Calculated properties

When B incorporated on the Zn sublattice in ilmenite-type O3SiZn (1 out of 8) is calculated with r²SCAN, the substitution energy is 2.6 eV.
We ran vdW-DF3-opt2 on Se incorporated on the N sublattice (site 1 of 2) in N3OTi8 (space group C2/m, monoclinic) (1 out of 9) (remark: doubtful: it includes the strain energy of another functional's geometry) and found that its substitution energy is 4.1 eV.
We ran HSE06 on P incorporated on the Ti sublattice in cubic S2Ti (1 out of 16) (remark: doubtful: it includes the strain energy of another functional's geometry) and found that its substitution energy is 4.6 eV.
We ran PBEsol on As substituting for N (site 3 of 5) in InGa5N5Sb (space group P3m1) (1 in 15) and found that its substitution energy is 1.2 eV.
We ran r2SCAN+SOC on Se incorporated on the P sublattice in ordered In0.75Ga0.25P0.25Sb0.75 (space group R3m, rhombohedral) (1 out of 4) (remark: doubtful: it includes the strain energy of another functional's geometry) and found that its substitution energy is -0.3 eV.
When Cr substituting for Fe (next to 8 Fe) in Fe3Al (space group Fm-3m) (1 in 24) is calculated with MACE-MPA-0 (machine-learned potential), the substitution energy is 0.1 eV.
We ran r²SCAN on N incorporated on the O sublattice (next to 2 Ge) in Ba2CuGe2O7 (space group P-421m, tetragonal) (1 out of 28) and found that its substitution energy is 4.8 eV.
We ran r2SCAN+SOC on Hf incorporated on the Zr sublattice (8-fold site) in MnRh3Zr4 (space group P4/mmm, tetragonal) (1 out of 16) and found that its substitution energy is -0.2 eV.
When Ge incorporated on the Ga sublattice in BaGaS4Sb (space group P21/m, monoclinic) (1 out of 4) is calculated with PBEsol, the substitution energy is 1.5 eV.
When In incorporated on the Al sublattice in Al2Ni3Sr (space group P6/mmm, hexagonal) (1 out of 12) is calculated with PET-OMat-S (machine-learned potential), the substitution energy is 0.9 eV.
When Sr substituting for Nb in InNbO4 (space group P2/c) (1 in 4) is calculated with PET-OMat-S (machine-learned potential), the substitution energy is 7.2 eV.
We ran PBEsol on Lu incorporated on the Y sublattice (6-fold site) in CuO6Y3 (space group P-1, triclinic) (1 out of 9) and found that its substitution energy is 0.2 eV.
We ran HSE06 on Cd incorporated on the Zn sublattice in wurtzite-stannite Cu2S4SiZn (1 out of 4) and found that its substitution energy is 0.4 eV.
We ran optB86b-vdW on P incorporated on the C sublattice (site 4 of 6) in ordered Sn1.5Si2.5GeC3 (space group P1, triclinic) (1 out of 12) (remark: doubtful: it includes the strain energy of another functional's geometry) and found that its substitution energy is 0.1 eV.
When Li incorporated on the Ir sublattice in A15 IrV3 (1 out of 8) is calculated with HSE06, the substitution energy is 4.7 eV.
When Br substituting for Te (site 1 of 2) in LaYCu2O2Te2 (space group P4mm) (1 in 8) is calculated with r²SCAN, the substitution energy is 0.1 eV.
When Cl incorporated on the Se sublattice (site 1 of 2) in ordered HgS0.25Se0.75 (space group Pmn21, orthorhombic) (1 out of 12) is calculated with r2SCAN+D3(BJ), the substitution energy is -0.2 eV.
We ran r2SCAN+D3(BJ) on Ge incorporated on the In sublattice in Bi2Te3-type In2Te3 (space group R-3m, rhombohedral) (1 out of 14) and found that its substitution energy is 0.8 eV.
When Pb incorporated on the Al sublattice in Al4Ir3Rh (space group I4/mmm, tetragonal) (1 out of 16) is calculated with MACE-MPA-0 (machine-learned potential), the substitution energy is 4.3 eV.
We ran MACE-MPA-0+D3(BJ) (machine-learned potential) on S incorporated on the Cl sublattice in Ba2ClH2IO2 (space group P3m1, trigonal) (1 out of 4) and found that its substitution energy is 2.6 eV.
We ran LDA on Sb incorporated on the S sublattice in ordered ZrS0.4Se1.6 (space group P-1, triclinic) (1 out of 4) (remark: doubtful: it includes the strain energy of another functional's geometry) and found that its substitution energy is 2.8 eV.
When Ti incorporated on the Hf sublattice in Al4HfNi2Zn (space group I4/mmm, tetragonal) (1 out of 4) is calculated with PET-OMat-S (machine-learned potential), the substitution energy is 0.0 eV.
When In incorporated on the Cd sublattice (next to 2 S and 2 Se) in Cd5S4Se2Zn (space group Pmm2, orthorhombic) (1 out of 20) is calculated with r²SCAN, the substitution energy is 1.0 eV.
When Sb incorporated on the Cu sublattice in Ba2CuO4Zn (space group P4/mmm, tetragonal) (1 out of 4) is calculated with BEEF-vdW (remark: doubtful: it includes the strain energy of another functional's geometry), the substitution energy is 0.5 eV.